Simulation summary

We ran HSE06 on monoclinic Al17Zn6LiTe32 (P2, #3) and found that its net magnetization is 0.00 μ_B/atom.
We ran r²SCAN on trigonal Hf5ScHg3N5 (P3m1, #156) and found that its ΔHf is -1.43 eV/atom.
We ran r²SCAN+rVV10 on cubic Rb2Ge2Se5 (P-43m, #215) and found that its volume is 37.6 Å³ per atom.
We ran r²SCAN+U on monoclinic VPbO4 (C2/c, #15) (element: O) and found that its formation energy of a surface O vacancy is 2.67 eV.
We ran r²SCAN+rVV10 on Hg3O2(SO4) (P31) and found that its shear modulus is 16 GPa and its Young modulus is 44 GPa.
When orthorhombic Au4Pt3IrZr4 (Amm2, #38) is calculated with LDA, the net magnetization is 0.00 μ_B/atom.
We ran r²SCAN on PbB2O4 (Pbcn) and found that its ΔHf is -2.24 eV/atom. Experiment gives PbB2O4 (phase not stated) a formation enthalpy of -372 kcal/mol, or -2.305 eV/atom (298 K).
We ran PBEsol on tetragonal AgW3V5Ti (P4/nmm, #129) and found that its volume is 14.4 Å³ per atom.
When the (010) surface of NaLiBa3Ca5B6N12 (Cm) is calculated with r²SCAN, the γ_surf is 1.32 J m⁻².
When rhombohedral ordered K1.75Na0.25Sn2O3 (R32, #155) is calculated with the study of doping limits (r²SCAN, against HSE06's band edges), the n-type pinning energy below the CBM is 0.67 eV.
We ran r²SCAN on the (10-11) surface of Sc2ZrW2ReOs2 (R-3m) and found that its γ_surf is 2.53 J m⁻².
We ran r²SCAN on tetragonal Tc2RhO6 (P4_2/mnm, #136) and found that its volume is 10.8 Å³ per atom.